Calculated properties

regular Si-Si bond near the interface of SiO2 on Si(001) under 1.5% biaxial tension, 1.5 Å into the Si from interface 1, at a site bonded to 1 O + 3 Si, Fermi level at the VBM of Si by HSE06 (remark: one site in one model; not checked against measurements) → formation energy referenced to the neutral as-built site, charge state +2 1.83 eV, formation energy referenced to the neutral as-built site, charge state 0 0.00 eV